According to r²SCAN, an O atom (bonded to 2 In and 1 Ga; 3.09 Å from the defect) at an O vacancy holding two H (charge +2; as one H on metal and a hydroxyl; the missing O was bonded to 3 Ga; nearest metals Ga at 1.9 Å, Ga at 1.9 Å, Ga at 3.1 Å, Ga at 3.8 Å and Ga at 3.9 Å) in amorphous In-Ga oxide (In:Ga = 1:5) (remark: such values missed their lab check; a learned potential made the glass) has a C_Q(¹⁷O) of 5.14 MHz and a η (EFG) of 0.35. According to HSE06 on r2SCAN geometries, an O atom (bonded to 2 In and 2 Zn; 2.79 Å from the defect) at an O vacancy holding two H (charge 0; as two H on metals; the missing O was bonded to 2 In and 2 Zn; nearest metals In at 2.0 Å, Zn at 2.0 Å, Zn at 2.2 Å, In at 2.7 Å and Ga at 3.3 Å) in InGaZnO4 (amorphous, quench rate = 3 K/ps) (remark: such values missed their lab check; a learned potential made the glass) has a C_Q(¹⁷O) of 2.46 MHz. According to LAK on r2SCAN geometries, an O atom (bonded to 1 In and 2 Zn; to 1 In and 3 Zn without the defect; 1.50 Å from the defect) at an O vacancy holding two H (charge +2; as one H on metal and a hydroxyl; the missing O was bonded to 4 Zn; nearest metals Zn at 1.7 Å, Zn at 2.0 Å, Zn at 2.2 Å, Zn at 2.6 Å and In at 3.1 Å) in In-Zn-O in the amorphous phase (In:Zn at. ratio 1:5) (remark: such values missed their lab check; a learned potential made the glass; includes a lasting rearrangement of the glass) has a C_Q(¹⁷O) of 2.03 MHz. At the r²SCAN level, an O atom (bonded to 1 Ga and 2 Zn at 1.84 to 1.90 Å) in amorphous Ga-Zn oxide (Ga:Zn = 1:2) (defect-free, quenched sample 3) (remark: such values missed their lab check; a learned potential made the glass) shows a C_Q(¹⁷O) of 5.24 MHz and a η (EFG) of 0.26. According to HSE06 on r2SCAN geometries, an O atom (bonded to 1 In and 3 Zn; 2.49 Å from the defect) at interstitial H (charge +1; as a hydroxyl; nearest metals Zn at 2.4 Å, In at 2.5 Å, Zn at 2.5 Å, Ga at 2.6 Å and Zn at 2.7 Å) in amorphous phase of In-Ga-Zn-O with 3:2:1 cation stoichiometry (remark: such values missed their lab check; a learned potential made the glass; the sign means little, as η is near 1) has a C_Q(¹⁷O) of -2.30 MHz. At the LAK on r2SCAN geometries level, an O atom (bonded to 1 In, 1 Ga and 1 Zn; 3.21 Å from the defect) at interstitial H (charge +1; as a hydroxyl; nearest metals Ga at 2.6 Å, In at 2.7 Å, In at 2.7 Å, Zn at 3.2 Å and Ga at 3.2 Å) in amorphous phase of In-Ga-Zn-O with 2:3:1 cation stoichiometry (remark: such values missed their lab check; a learned potential made the glass; includes a lasting rearrangement of the glass; the sign means little, as η is near 1) shows a C_Q(¹⁷O) of -2.16 MHz. At the LAK on r2SCAN geometries level, an O atom (bonded to 1 Ga and 2 Zn; 3.20 Å from the defect) at an O vacancy (charge +2; the missing O was bonded to 1 Ga and 3 Zn; nearest metals Ga at 2.1 Å, Zn at 2.7 Å, Zn at 2.8 Å, Zn at 2.9 Å and Ga at 3.2 Å) in Ga-Zn-O in the amorphous phase (Ga:Zn at. ratio 1:1) (remark: such values missed their lab check; a learned potential made the glass; includes a lasting rearrangement of the glass) shows a C_Q(¹⁷O) of 5.28 MHz. At the r²SCAN level, an O atom (bonded to 1 In and 2 Zn; 3.56 Å from the defect) at an O vacancy holding one H (charge +1; as H on metal; the missing O was bonded to 1 In and 3 Zn; nearest metals Zn at 1.7 Å, Zn at 2.0 Å, Zn at 2.3 Å, In at 2.8 Å and In at 3.1 Å) in In-Zn-O in the amorphous phase (In:Zn at. ratio 1:2) (remark: such values missed their lab check; a learned potential made the glass; includes a lasting rearrangement of the glass) shows a C_Q(¹⁷O) of 2.84 MHz and a η (EFG) of 0.71. According to LAK on r2SCAN geometries, an O atom (neighbours Zn at 1.94 Å (which has 4 O), Zn at 1.94 Å (4 O), In at 2.14 Å (6 O); 3.61 Å from the defect) at an O vacancy (charge 0; the missing O was bonded to 1 In and 3 Zn; nearest metals In at 1.8 Å, Zn at 1.9 Å, Zn at 2.1 Å, Zn at 2.7 Å and Zn at 3.7 Å) in amorphous phase of In-Ga-Zn-O with 5:1:6 cation stoichiometry (remark: such values missed their lab check; a learned potential made the glass) has a C_Q(¹⁷O) of 3.72 MHz and a η (EFG) of 0.44. According to HSE06 on r2SCAN geometries, an O atom (bonded to 1 In and 2 Ga at 1.84 to 2.16 Å) (the higher in coupling of 2 such) in In-Ga-O in the amorphous phase (In:Ga at. ratio 1:2) (sample 5, generated by quenching, no defect introduced) (remark: such values missed their lab check; a learned potential made the glass) has a C_Q(¹⁷O) of 6.25 MHz. According to r²SCAN, an O atom (bonded to 1 In, 1 Ga and 1 Zn; 3.22 Å from the defect) at an O vacancy (charge 0; the missing O was bonded to 1 Ga and 2 Zn; nearest metals Zn at 1.3 Å, Ga at 1.6 Å, Ga at 2.8 Å, Zn at 2.9 Å and Zn at 3.4 Å) in amorphous phase of In-Ga-Zn-O with 1:3:6 cation stoichiometry (remark: such values missed their lab check; a learned potential made the glass) has a C_Q(¹⁷O) of 4.57 MHz and a η (EFG) of 0.82. At the HSE06 on r2SCAN geometries level, an O atom (bonded to 2 Ga and 1 Zn at 1.82 to 2.01 Å) in Ga-Zn-O in the amorphous phase (Ga:Zn at. ratio 2:1) (sample 4, generated by quenching, no defect introduced) (remark: such values missed their lab check; a learned potential made the glass) shows a C_Q(¹⁷O) of 5.39 MHz. According to r²SCAN, an O atom (bonded to 2 In and 1 Ga at 1.83 to 2.15 Å) (the lower in coupling of 2 such) in amorphous phase of In-Ga-Zn-O with 2:1:2 cation stoichiometry (sample 7, generated by quenching, no defect introduced) (remark: such values missed their lab check; a learned potential made the glass) has a C_Q(¹⁷O) of 4.27 MHz and a η (EFG) of 0.63. According to r²SCAN, an O atom (bonded to 1 Ga and 3 Zn; 3.98 Å from the defect) at interstitial H (charge +1; as a hydroxyl; nearest metals Zn at 2.2 Å, Zn at 2.6 Å, Ga at 2.7 Å, Ga at 2.8 Å and In at 2.9 Å) in amorphous phase of In-Ga-Zn-O with 1:2:1 cation stoichiometry (remark: such values missed their lab check; a learned potential made the glass) has a C_Q(¹⁷O) of -3.17 MHz and a η (EFG) of 0.43. According to r²SCAN, an O atom (bonded to 2 Ga and 1 Zn at 1.81 to 1.97 Å) in amorphous phase of In-Ga-Zn-O with 1:3:2 cation stoichiometry (sample 6, generated by quenching, no defect introduced) (remark: such values missed their lab check; a learned potential made the glass) has a C_Q(¹⁷O) of 6.03 MHz and a η (EFG) of 0.54. According to r²SCAN, an O atom (bonded to 3 Ga at 1.83 to 1.89 Å) (the 2nd highest in coupling of 3 such) in a-Ga2O3 (sample 6, generated by quenching, no defect introduced) (remark: such values missed their lab check; a learned potential made the glass) has a C_Q(¹⁷O) of 6.26 MHz and a η (EFG) of 0.09. According to r²SCAN, an O atom (bonded to 1 In and 3 Zn; 3.97 Å from the defect) at interstitial H (charge -1; as H on metal; nearest metals Zn at 1.6 Å, In at 1.9 Å, Zn at 2.2 Å, In at 3.2 Å and In at 3.2 Å) in In-Zn-O in the amorphous phase (In:Zn at. ratio 1:1) (remark: such values missed their lab check; a learned potential made the glass; usually not the lowest form at this charge; the sign means little, as η is near 1) has a C_Q(¹⁷O) of 1.73 MHz and a η (EFG) of 0.90. At the LAK on r2SCAN geometries level, an O atom (bonded to 3 In; 2.46 Å from the defect) at interstitial H (charge -1; as a hydroxyl; nearest metals In at 2.5 Å, In at 2.5 Å, In at 2.8 Å, In at 3.0 Å and In at 3.3 Å) in amorphous In-Ga oxide (In:Ga = 3:1) (remark: such values missed their lab check; a learned potential made the glass; it may ionize in a larger cell; metals trap two of the electrons, and in HSE06 such forms are almost never as stable as charge +1; includes a lasting rearrangement of the glass) shows a C_Q(¹⁷O) of 5.56 MHz. According to LAK on r2SCAN geometries, an O atom (bonded to 2 In and 2 Zn; 3.14 Å from the defect) at an O vacancy (charge +2; the missing O was bonded to 2 In and 2 Zn; nearest metals Zn at 2.2 Å, Zn at 2.2 Å, Ga at 2.7 Å, In at 2.8 Å and In at 2.9 Å) in amorphous phase of In-Ga-Zn-O with 1:1:4 cation stoichiometry (remark: such values missed their lab check; a learned potential made the glass; the sign means little, as η is near 1) has a C_Q(¹⁷O) of -3.12 MHz. According to LAK on r2SCAN geometries, an O atom (bonded to 2 Ga and 2 Zn; 3.90 Å from the defect) at an O vacancy (charge 0; the missing O was bonded to 3 Ga; nearest metals Ga at 1.3 Å, Ga at 1.4 Å, Ga at 3.0 Å, Ga at 3.2 Å and Ga at 3.5 Å) in Ga-Zn-O in the amorphous phase (Ga:Zn at. ratio 5:1) (remark: such values missed their lab check; a learned potential made the glass; includes a lasting rearrangement of the glass) has a C_Q(¹⁷O) of 4.28 MHz. At the r²SCAN level, an O atom (bonded to 4 In at 2.15 to 2.26 Å) in amorphous phase of In-Ga-Zn-O with 10:1:1 cation stoichiometry (sample 5, generated by quenching, no defect introduced) (remark: such values missed their lab check; a learned potential made the glass) shows a C_Q(¹⁷O) of -1.37 MHz and a η (EFG) of 0.27. According to HSE06 on r2SCAN geometries, an O atom (bonded to 2 In and 1 Zn; 2.08 Å from the defect) at interstitial H (charge +1; as a hydroxyl; nearest metals In at 2.6 Å, In at 2.7 Å, In at 2.8 Å, In at 2.9 Å and Ga at 3.1 Å) in amorphous phase of In-Ga-Zn-O with 4:2:3 cation stoichiometry (remark: such values missed their lab check; a learned potential made the glass) has a C_Q(¹⁷O) of 4.62 MHz. According to HSE06 on r2SCAN geometries, an O atom (bonded to 2 In and 1 Zn; to 2 In and 2 Zn without the defect; 3.21 Å from the defect) at an O vacancy holding two H (charge +2; as one H on metal and a hydroxyl; the missing O was bonded to 2 In and 1 Zn; nearest metals Zn at 1.8 Å, In at 2.2 Å, In at 2.5 Å, In at 3.4 Å and In at 3.4 Å) in amorphous In-Zn oxide (In:Zn = 5:1) (remark: such values missed their lab check; a learned potential made the glass) has a C_Q(¹⁷O) of -3.21 MHz. According to r²SCAN, an O atom (bonded to 2 In and 2 Zn at 1.94 to 2.28 Å) in amorphous In-Ga-Zn oxide (In:Ga:Zn = 2:1:3) (defect-free, quenched sample 4) (remark: such values missed their lab check; a learned potential made the glass) has a C_Q(¹⁷O) of 2.30 MHz and a η (EFG) of 0.54. At the LAK on r2SCAN geometries level, an O atom (bonded to 2 In, 1 Ga and 1 Zn; 2.83 Å from the defect) at an O vacancy holding two H (charge 0; as two H on metals; the missing O was bonded to 4 In; nearest metals In at 2.1 Å, In at 2.2 Å, In at 2.5 Å, In at 2.5 Å and Ga at 3.6 Å) in amorphous phase of In-Ga-Zn-O with 3:1:2 cation stoichiometry (remark: such values missed their lab check; a learned potential made the glass) shows a C_Q(¹⁷O) of -2.20 MHz. According to r²SCAN, an O atom (bonded to 3 In; 2.35 Å from the defect) at interstitial H (charge +1; as a hydroxyl; nearest metals In at 2.7 Å, In at 2.7 Å, In at 2.7 Å, In at 3.2 Å and In at 3.8 Å) in a-In2O3 (remark: such values missed their lab check; a learned potential made the glass; the structure isn't a minimum in HSE06) has a C_Q(¹⁷O) of 5.35 MHz and a η (EFG) of 0.30. At the HSE06 on r2SCAN geometries level, an O atom (bonded to 4 In; 3.24 Å from the defect) at an O vacancy holding one H (charge +1; as H on metal; the missing O was bonded to 3 In and 1 Zn; nearest metals Zn at 2.0 Å, In at 2.1 Å, In at 2.2 Å, In at 2.8 Å and In at 3.5 Å) in In-Zn-O in the amorphous phase (In:Zn at. ratio 2:1) (remark: such values missed their lab check; a learned potential made the glass) shows a C_Q(¹⁷O) of 2.50 MHz. According to r²SCAN, an O atom (bonded to 2 In and 2 Zn; 3.63 Å from the defect) at interstitial H (charge +1; as a hydroxyl; nearest metals Ga at 2.3 Å, In at 2.5 Å, Ga at 2.8 Å, In at 2.9 Å and Zn at 3.0 Å) in amorphous phase of In-Ga-Zn-O with 5:1:3 cation stoichiometry (remark: such values missed their lab check; a learned potential made the glass; includes a lasting rearrangement of the glass) has a C_Q(¹⁷O) of 2.83 MHz and a η (EFG) of 0.78. According to LAK on r2SCAN geometries, an O atom (bonded to 2 In, 1 Ga and 1 Zn; to 1 In, 1 Ga and 1 Zn without the defect; 3.80 Å from the defect) at interstitial H (charge -1; as a hydroxyl; nearest metals Zn at 2.4 Å, In at 2.6 Å, In at 2.7 Å, Ga at 2.9 Å and Zn at 2.9 Å) in amorphous phase of In-Ga-Zn-O with 1:1:2 cation stoichiometry (remark: such values missed their lab check; a learned potential made the glass; it may ionize in a larger cell; metals trap two of the electrons, and in HSE06 such forms are almost never as stable as charge +1; includes a lasting rearrangement of the glass) has a C_Q(¹⁷O) of 2.65 MHz. According to HSE06 on r2SCAN geometries, an O atom (bonded to 4 Zn; 2.79 Å from the defect) at interstitial H (charge -1; as H on metal; nearest metals Zn at 1.6 Å, Zn at 1.7 Å, Zn at 2.0 Å, Zn at 2.6 Å and Zn at 3.4 Å) in In-Zn-O in the amorphous phase (In:Zn at. ratio 1:3) (remark: such values missed their lab check; a learned potential made the glass; usually not the lowest form at this charge) has a C_Q(¹⁷O) of 2.62 MHz. According to LAK on r2SCAN geometries, an O atom (bonded to 1 In and 2 Ga; 3.75 Å from the defect) at interstitial H (charge -1; as a hydroxyl; nearest metals Ga at 2.5 Å, Zn at 2.5 Å, Ga at 2.5 Å, Ga at 2.5 Å and Ga at 2.7 Å) in amorphous phase of In-Ga-Zn-O with 1:4:1 cation stoichiometry (remark: such values missed their lab check; a learned potential made the glass; metals trap two of the electrons, and in HSE06 such forms are almost never as stable as charge +1; includes a lasting rearrangement of the glass) has a C_Q(¹⁷O) of 5.63 MHz. At the LAK on r2SCAN geometries level, an O atom (bonded to 4 In; 3.81 Å from the defect) at an O vacancy holding one H (charge -1; as H on metal; the missing O was bonded to 2 In and 1 Ga; nearest metals Ga at 1.6 Å, In at 1.9 Å, In at 2.4 Å, In at 3.1 Å and Ga at 3.1 Å) in In-Ga-O in the amorphous phase (In:Ga at. ratio 2:1) (remark: such values missed their lab check; a learned potential made the glass; metals trap two of the electrons, and in HSE06 such forms are almost never as stable as charge +1) shows a C_Q(¹⁷O) of 1.62 MHz.